Relaxed structures from a DFT study of Hf on Al's site in InAl3As4 (P-43m)

They can include metastable forms and reference structures, such as a clean host or a free molecule. Learned potentials proposed many of the starting structures, and made any amorphous part.

A periodic cell (Al17As24HfIn6, charge -3, net moment 2 μB), relaxed in HSE06:
48
Lattice="-5.7807 -5.7807 5.7807 -5.7807 5.7807 5.7807 -5.7807 0 -11.5614" pbc="T T T"
As -7.298 -1.481 -10.032
Al -8.719 -0.013 -8.609
As -7.369 1.501 -7.271
As -10.094 -1.502 -7.2
In -5.824 0.014 -5.813
In -11.552 -5.754 -5.744
Al -8.678 -2.859 -5.706
Al -8.689 2.871 -5.731
As -10.024 -4.277 -4.245
As -7.239 -1.496 -4.233
As -10.104 1.484 -4.243
Al -2.891 0.011 -2.893
Al -14.452 0.062 -2.886
Al -8.569 0.078 -2.895
Al -11.562 2.911 -2.86
Hf -11.403 -2.626 -2.627
As -7.224 -4.271 -1.505
As -15.825 -1.474 -1.479
As -4.282 -1.486 -1.504
As -13.122 1.636 -1.5
As -7.229 1.605 -1.493
As -10.044 4.293 -1.476
As -9.652 -1.26 -1.244
In -12.214 -0.678 -0.671
In -5.819 0.005 0.003
Al -8.543 -2.913 0.062
Al -8.746 2.838 0.067
As -10.239 1.35 1.314
As -10.046 -4.274 1.483
As -4.291 1.508 1.511
As -7.294 4.272 1.508
As -13.112 -1.537 1.62
As -7.252 -1.478 1.6
Al -8.733 0.128 2.802
Al -11.466 2.833 2.826
Al -5.773 -2.87 2.948
Al -11.507 -2.845 2.886
Al -14.449 0.017 2.923
Al -5.769 2.925 2.911
As -10.006 -1.455 4.226
As -7.299 -4.271 4.294
As -7.303 1.548 4.264
Al -8.705 -2.857 5.769
In -11.548 -0.025 5.768
In -5.872 -0.007 5.83
Al -8.679 2.921 5.79
As -7.391 -1.503 7.298
As -10.099 1.542 7.28

A periodic cell (Al17As24HfIn6, charge -1), relaxed in HSE06 with forces of up to 0.11 eV/Å left:
48
Lattice="-5.7807 -5.7807 5.7807 -5.7807 5.7807 5.7807 -5.7807 0 -11.5614" pbc="T T T"
As -10.056 -1.561 -7.269
As -7.447 1.35 -7.147
Al -8.63 -2.913 -5.751
In -5.716 -0.057 -5.759
In -11.506 0.026 -5.804
Al -8.701 2.919 -5.753
In -11.494 -5.745 -5.736
As -7.265 -1.515 -4.253
As -10.013 -4.23 -4.213
As -10.054 1.514 -4.238
Hf -11.834 -2.876 -2.882
Al -8.636 0.001 -2.881
Al -2.889 -0.001 -2.896
Al -14.481 0.053 -2.856
Al -11.582 2.882 -2.888
As -9.982 -1.562 -1.55
As -7.262 -4.269 -1.5
As -4.263 -1.503 -1.496
As -13.049 1.492 -1.487
As -7.282 1.529 -1.502
As -10.024 4.267 -1.547
Al -8.619 -2.872 0.011
In -11.495 -0.059 -0.048
In -5.783 0.001 -0.01
Al -8.669 2.907 0.005
As -10.038 -4.26 1.494
As -13.046 -1.509 1.484
As -7.281 -1.474 1.531
As -10.068 1.518 1.494
As -4.288 1.495 1.506
As -7.277 4.298 1.49
Al -11.565 -2.884 2.874
Al -5.814 -2.894 2.907
Al -2.924 -0.06 2.862
Al -14.398 0.006 2.868
Al -8.683 0.028 2.886
Al -11.541 2.894 2.904
Al -5.793 2.89 2.875
As -10.063 -1.511 4.246
As -7.282 -4.311 4.284
As -7.281 1.508 4.271
As -4.283 4.263 4.257
Al -8.701 -2.942 5.735
In -11.528 0.01 5.773
Al -8.66 2.884 5.789
As -7.463 -1.358 7.132
As -10.078 1.54 7.305
As -7.274 4.277 7.269

A periodic cell (Al17As24HfIn6, charge -1, net moment 2 μB), relaxed in HSE06:
48
Lattice="-5.7807 -5.7807 5.7807 -5.7807 5.7807 5.7807 -5.7807 0 -11.5614" pbc="T T T"
As -7.282 -1.49 -10.048
As -10.084 -1.556 -7.255
As -7.427 1.418 -7.196
Al -8.623 -2.912 -5.783
In -11.56 -0.007 -5.773
In -5.769 -0.008 -5.788
Al -8.728 2.884 -5.747
As -9.962 -4.299 -4.292
As -7.266 -1.507 -4.27
As -10.08 1.493 -4.238
Hf -11.646 -2.876 -2.894
Al -5.778 -2.892 -2.881
Al -8.628 0.019 -2.875
Al -2.889 -0.003 -2.891
Al -11.57 2.89 -2.885
As -7.27 -4.289 -1.5
As -9.947 -1.49 -1.48
As -4.272 -1.507 -1.5
As -13.045 1.494 -1.515
As -7.253 1.537 -1.509
As -10.041 4.279 -1.52
Al -8.617 -2.878 0.021
In -17.303 0.013 0.025
In -11.521 -0.029 -0.032
In -5.782 -0.002 -0.006
Al -8.665 2.899 -0.005
As -10.033 -4.28 1.486
As -13.046 -1.533 1.47
As -7.273 -1.484 1.535
As -10.065 1.522 1.497
As -4.284 1.489 1.501
As -7.274 4.286 1.495
Al -11.546 -2.89 2.855
Al -5.821 -2.894 2.92
Al -2.94 -0.053 2.915
Al -14.402 -0.026 2.861
Al -8.674 0.027 2.883
Al -5.787 2.884 2.879
As -10.07 -1.498 4.233
As -7.3 -4.301 4.297
As -7.283 1.513 4.282
As -4.292 4.27 4.264
Al -8.721 -2.897 5.738
In -11.536 0.001 5.775
Al -8.662 2.9 5.794
As -7.45 -1.411 7.196
As -10.098 1.55 7.294
Al -8.719 0.052 8.672

A periodic cell (Al17As24HfIn6, charge -2, net moment 3 μB), relaxed in HSE06:
48
Lattice="-5.7807 -5.7807 5.7807 -5.7807 5.7807 5.7807 -5.7807 0 -11.5614" pbc="T T T"
As -7.29 -1.489 -10.028
As -10.064 -1.557 -7.243
As -7.424 1.458 -7.243
In -11.547 -5.76 -5.753
Al -8.602 -2.93 -5.792
In -5.789 0.03 -5.817
Al -8.741 2.854 -5.763
As -9.94 -4.312 -4.313
As -7.255 -1.508 -4.281
As -10.085 1.474 -4.247
Hf -11.564 -2.867 -2.875
Al -8.614 0.033 -2.886
Al -2.891 -0.006 -2.887
Al -11.561 2.874 -2.888
As -7.26 -4.29 -1.5
As -4.28 -1.505 -1.504
As -13.047 1.477 -1.539
As -7.255 1.551 -1.511
As -10.049 4.29 -1.532
As -9.89 -1.469 -1.446
Al -8.603 -2.897 0.034
In -11.527 -0.023 -0.03
In -5.8 -0.012 -0.005
Al -8.68 2.91 -0.018
As -10.035 -4.284 1.491
As -13.054 -1.547 1.46
As -10.056 1.521 1.496
As -4.306 1.498 1.502
As -7.29 4.279 1.502
As -7.272 -1.489 1.555
Al -11.545 -2.887 2.847
Al -5.805 -2.882 2.934
Al -14.394 -0.021 2.86
Al -8.669 0.029 2.895
Al -2.958 -0.031 2.914
Al -11.558 2.886 2.89
Al -5.796 2.894 2.889
As -10.073 -1.492 4.227
As -7.309 -4.284 4.294
As -7.291 1.526 4.293
As -4.304 4.266 4.275
Al -8.737 -2.888 5.748
In -11.54 -0.012 5.785
In -5.813 -0.038 5.798
Al -8.668 2.923 5.8
As -7.442 -1.47 7.231
As -10.092 1.556 7.291
Al -8.735 0.025 8.657

A periodic cell (Al17As24HfIn6, charge +1), relaxed in DD-RSH-CAM with forces of up to 0.20 eV/Å left:
48
Lattice="-5.7807 -5.7807 5.7807 -5.7807 5.7807 5.7807 -5.7807 0 -11.5614" pbc="T T T"
As -7.386 1.432 -7.22
Al -8.624 -2.87 -5.815
In -5.737 -0.024 -5.763
Al -8.723 2.909 -5.743
As -9.965 -4.343 -4.334
As -7.274 -1.504 -4.274
As -10.072 1.5 -4.259
Hf -11.568 -2.878 -2.885
Al -2.892 -0.012 -2.89
Al -8.61 0.051 -2.909
Al -11.564 2.898 -2.891
As -7.27 -4.279 -1.505
As -4.271 -1.511 -1.506
As -13.056 1.503 -1.519
As -7.257 1.524 -1.499
As -10.045 4.264 -1.513
As -9.941 -1.438 -1.441
Al -8.611 -2.913 0.044
In -11.574 0.026 0.022
In -5.778 -0.013 -0.009
Al -8.662 2.888 -0.001
As -10.042 -4.277 1.507
As -13.05 -1.525 1.493
As -7.272 -1.49 1.523
As -1.516 -1.512 1.511
As -10.045 1.51 1.505
As -4.296 1.501 1.506
As -7.29 4.274 1.504
Al -11.547 -2.894 2.883
Al -5.801 -2.894 2.898
Al -14.4 -0.041 2.914
Al -8.673 0 2.89
Al -2.945 -0.042 2.868
Al -11.549 2.888 2.893
Al -5.799 2.888 2.888
As -7.304 -4.277 4.276
As -10.07 -1.494 4.256
As -4.295 -1.529 4.287
As -7.3 1.509 4.276
As -4.29 4.274 4.273
Al -8.734 -2.914 5.74
In -11.564 -0.012 5.783
In -5.769 0.024 5.754
Al -8.681 2.888 5.783
In -5.823 5.758 5.759
As -7.403 -1.434 7.22
As -10.088 1.524 7.28
Al -8.735 0.052 8.69

A periodic cell (Al17As24HfIn6, charge -2, net moment 1 μB), relaxed in DD-RSH-CAM:
48
Lattice="-5.7807 -5.7807 5.7807 -5.7807 5.7807 5.7807 -5.7807 0 -11.5614" pbc="T T T"
As -7.287 -1.475 -10.045
As -10.092 -1.501 -7.22
As -7.419 1.437 -7.177
In -5.769 -0.019 -5.779
In -11.538 -5.738 -5.742
Al -8.652 -2.826 -5.715
Al -8.699 2.905 -5.69
As -10.011 -4.236 -4.238
As -7.24 -1.478 -4.214
As -10.102 1.494 -4.209
Al -2.885 0.007 -2.887
Al -8.57 0.083 -2.852
Al -11.565 2.933 -2.852
Al -14.429 0.063 -2.841
Hf -11.608 -2.708 -2.699
As -7.215 -4.259 -1.491
As -15.825 -1.475 -1.47
As -4.275 -1.498 -1.51
As -13.094 1.646 -1.48
As -7.229 1.602 -1.473
As -10.02 4.299 -1.496
As -9.712 -1.42 -1.378
In -12.166 -0.673 -0.683
In -5.798 0 -0.001
Al -8.521 -2.888 0.083
Al -8.748 2.838 0.071
As -10.251 1.335 1.295
As -10.029 -4.262 1.494
As -4.288 1.511 1.52
As -7.296 4.273 1.505
As -13.086 -1.514 1.612
As -7.251 -1.453 1.604
Al -8.75 0.126 2.806
Al -11.464 2.825 2.822
Al -11.515 -2.851 2.888
Al -5.78 -2.874 2.936
Al -14.421 0.04 2.919
Al -2.933 -0.033 2.929
Al -5.781 2.929 2.916
As -10.019 -1.465 4.233
As -7.293 -4.274 4.292
As -7.319 1.548 4.265
Al -8.717 -2.879 5.743
In -11.537 -0.016 5.782
In -5.824 0.038 5.794
Al -8.686 2.916 5.802
As -7.428 -1.43 7.213
As -10.086 1.534 7.307

A periodic cell (Al17As24HfIn6, net moment 1 μB), relaxed in DD-RSH-CAM with forces of up to 0.13 eV/Å left:
48
Lattice="-5.7807 -5.7807 5.7807 -5.7807 5.7807 5.7807 -5.7807 0 -11.5614" pbc="T T T"
As -7.415 1.427 -7.228
Al -8.627 -2.895 -5.802
In -5.761 -0.009 -5.789
Al -8.721 2.886 -5.751
As -9.939 -4.347 -4.323
As -7.266 -1.507 -4.276
As -10.078 1.502 -4.251
Hf -11.566 -2.878 -2.89
Al -2.891 -0.005 -2.891
Al -8.6 0.056 -2.9
Al -11.565 2.902 -2.89
As -7.275 -4.287 -1.513
As -4.274 -1.506 -1.505
As -9.91 -1.433 -1.465
As -13.052 1.505 -1.528
As -7.242 1.546 -1.51
As -10.038 4.27 -1.516
Al -8.613 -2.889 0.024
In -11.553 0 -0.016
In -5.785 -0.004 -0.004
In -0.018 -0.007 0.007
Al -8.663 2.891 -0.004
As -10.029 -4.283 1.484
As -13.029 -1.545 1.476
As -7.279 -1.488 1.533
As -1.525 -1.507 1.513
As -10.055 1.51 1.497
As -4.29 1.493 1.514
As -7.286 4.278 1.504
Al -11.524 -2.895 2.862
Al -5.823 -2.895 2.919
Al -14.389 -0.052 2.874
Al -2.959 -0.057 2.906
Al -8.673 0.016 2.892
Al -11.552 2.886 2.892
Al -5.794 2.886 2.888
As -10.065 -1.494 4.249
As -7.316 -4.283 4.299
As -4.316 -1.549 4.307
As -7.29 1.511 4.286
As -4.297 4.271 4.276
Al -8.729 -2.889 5.762
In -11.557 -0.004 5.78
In -5.791 -0.002 5.793
Al -8.683 2.89 5.788
As -7.431 -1.43 7.245
As -10.105 1.544 7.293
Al -8.744 0.055 8.68

A periodic cell (Al17As24HfIn6, charge -3, net moment 2 μB), relaxed in DD-RSH-CAM with forces of up to 0.13 eV/Å left:
48
Lattice="-5.7807 -5.7807 5.7807 -5.7807 5.7807 5.7807 -5.7807 0 -11.5614" pbc="T T T"
As -7.299 -1.482 -10.032
Al -8.721 -0.015 -8.611
As -7.375 1.503 -7.27
As -10.093 -1.503 -7.2
In -5.823 0.016 -5.814
In -11.554 -5.756 -5.746
Al -8.674 -2.856 -5.706
Al -8.69 2.873 -5.726
As -10.018 -4.28 -4.25
As -7.237 -1.495 -4.231
As -10.105 1.481 -4.242
Al -2.891 0.01 -2.893
Al -14.453 0.067 -2.884
Al -8.566 0.082 -2.894
Al -11.558 2.913 -2.861
Hf -11.401 -2.635 -2.634
As -7.224 -4.268 -1.505
As -15.821 -1.474 -1.479
As -4.283 -1.488 -1.508
As -13.119 1.641 -1.5
As -7.228 1.609 -1.492
As -10.042 4.292 -1.475
As -9.652 -1.257 -1.24
In -12.209 -0.666 -0.657
In -5.821 0.003 0.002
Al -8.541 -2.912 0.065
Al -8.75 2.835 0.069
As -10.25 1.339 1.302
As -10.044 -4.275 1.483
As -4.293 1.507 1.511
As -7.296 4.269 1.508
As -13.111 -1.538 1.627
As -7.254 -1.477 1.603
Al -8.737 0.131 2.798
Al -11.464 2.829 2.822
Al -5.773 -2.87 2.948
Al -11.502 -2.846 2.888
Al -14.447 0.018 2.926
Al -5.768 2.926 2.913
As -10.003 -1.453 4.225
As -7.299 -4.271 4.293
As -7.304 1.547 4.263
Al -8.708 -2.859 5.767
In -11.55 -0.027 5.768
In -5.873 -0.008 5.83
Al -8.68 2.921 5.788
As -7.397 -1.504 7.301
As -10.1 1.543 7.279

A periodic cell (Al17As24HfIn6, charge -1), relaxed in DD-RSH-CAM:
48
Lattice="-5.7807 -5.7807 5.7807 -5.7807 5.7807 5.7807 -5.7807 0 -11.5614" pbc="T T T"
As -10.057 -1.565 -7.27
As -7.455 1.347 -7.145
Al -8.625 -2.912 -5.755
In -5.714 -0.057 -5.759
In -11.503 0.027 -5.805
Al -8.706 2.921 -5.751
In -11.496 -5.742 -5.736
As -7.266 -1.514 -4.253
As -10.003 -4.231 -4.214
As -10.054 1.514 -4.235
Hf -11.831 -2.876 -2.882
Al -8.632 0.004 -2.881
Al -2.89 -0.001 -2.897
Al -11.583 2.883 -2.888
As -7.261 -4.268 -1.5
As -9.973 -1.561 -1.549
As -4.261 -1.505 -1.497
As -13.048 1.49 -1.488
As -7.282 1.532 -1.5
As -10.023 4.266 -1.549
Al -8.614 -2.873 0.015
In -11.495 -0.061 -0.049
In -5.782 0.001 -0.011
Al -8.669 2.909 0.005
As -10.038 -4.258 1.495
As -13.047 -1.511 1.482
As -7.281 -1.471 1.534
As -10.068 1.518 1.493
As -4.288 1.496 1.508
As -7.278 4.299 1.491
Al -11.565 -2.883 2.875
Al -5.815 -2.895 2.906
Al -2.928 -0.063 2.86
Al -14.394 0.002 2.871
Al -8.684 0.029 2.886
Al -11.541 2.895 2.903
Al -5.795 2.89 2.876
As -10.063 -1.511 4.244
As -7.283 -4.312 4.284
As -7.283 1.506 4.273
As -4.286 4.264 4.258
Al -8.705 -2.944 5.732
In -11.528 0.01 5.773
Al -8.66 2.883 5.788
As -7.47 -1.356 7.129
As -10.079 1.542 7.305
As -7.274 4.277 7.269
Al -8.705 0.056 8.706

A periodic cell (Al17As24HfIn6, charge -1, net moment 2 μB), relaxed in DD-RSH-CAM:
48
Lattice="-5.7807 -5.7807 5.7807 -5.7807 5.7807 5.7807 -5.7807 0 -11.5614" pbc="T T T"
As -7.284 -1.491 -10.046
As -10.082 -1.559 -7.258
As -7.434 1.421 -7.197
In -11.524 -5.765 -5.753
Al -8.62 -2.91 -5.785
In -11.559 -0.008 -5.772
In -5.766 -0.007 -5.79
Al -8.732 2.886 -5.745
As -9.955 -4.296 -4.29
As -7.266 -1.507 -4.269
As -10.079 1.495 -4.235
Hf -11.648 -2.877 -2.893
Al -8.625 0.021 -2.878
Al -2.889 -0.004 -2.891
Al -11.571 2.891 -2.885
As -7.27 -4.287 -1.502
As -9.939 -1.493 -1.483
As -4.269 -1.511 -1.503
As -13.046 1.496 -1.517
As -7.254 1.54 -1.511
As -10.038 4.277 -1.524
Al -8.613 -2.88 0.023
In -11.523 -0.033 -0.034
In -5.781 -0.002 -0.007
Al -8.665 2.899 -0.005
As -10.03 -4.277 1.488
As -13.047 -1.536 1.471
As -7.275 -1.485 1.537
As -10.064 1.522 1.496
As -4.284 1.491 1.504
As -7.277 4.283 1.497
Al -11.545 -2.889 2.855
Al -5.823 -2.894 2.921
Al -2.942 -0.053 2.914
Al -14.399 -0.027 2.863
Al -8.675 0.027 2.883
Al -11.557 2.888 2.898
Al -5.789 2.884 2.881
As -10.067 -1.501 4.231
As -7.303 -4.3 4.295
As -7.285 1.513 4.281
As -4.293 4.27 4.263
Al -8.723 -2.899 5.738
In -11.535 0 5.776
Al -8.662 2.899 5.795
As -7.455 -1.412 7.199
As -10.097 1.553 7.297
Al -8.722 0.054 8.673

A periodic cell (Al17As24HfIn6, charge -2, net moment 3 μB), relaxed in DD-RSH-CAM:
48
Lattice="-5.7807 -5.7807 5.7807 -5.7807 5.7807 5.7807 -5.7807 0 -11.5614" pbc="T T T"
As -7.292 -1.488 -10.028
As -10.063 -1.559 -7.244
As -7.43 1.458 -7.242
In -11.55 -5.756 -5.75
Al -8.598 -2.929 -5.796
In -5.788 0.03 -5.817
Al -8.745 2.855 -5.761
As -9.93 -4.312 -4.314
As -7.254 -1.509 -4.282
As -10.084 1.473 -4.244
Hf -11.566 -2.866 -2.878
Al -8.609 0.033 -2.886
Al -2.892 -0.007 -2.887
Al -11.562 2.874 -2.89
As -7.259 -4.288 -1.501
As -4.279 -1.506 -1.505
As -13.046 1.475 -1.541
As -7.255 1.555 -1.511
As -10.05 4.289 -1.534
As -9.884 -1.468 -1.445
Al -8.6 -2.897 0.037
In -11.528 -0.027 -0.029
In -5.801 -0.011 -0.007
Al -8.68 2.913 -0.017
As -10.034 -4.283 1.491
As -13.056 -1.55 1.46
As -10.056 1.522 1.493
As -4.308 1.498 1.503
As -7.29 4.279 1.503
As -7.272 -1.488 1.556
Al -11.543 -2.886 2.847
Al -5.806 -2.883 2.934
Al -14.39 -0.025 2.863
Al -8.67 0.03 2.893
Al -2.96 -0.033 2.914
Al -11.557 2.887 2.89
Al -5.796 2.892 2.89
As -10.072 -1.491 4.224
As -7.311 -4.285 4.293
As -7.291 1.524 4.295
As -4.306 4.267 4.277
Al -8.741 -2.892 5.744
In -11.54 -0.012 5.785
In -5.81 -0.038 5.799
Al -8.667 2.922 5.799
As -7.451 -1.468 7.228
As -10.092 1.558 7.291
Al -8.738 0.028 8.659
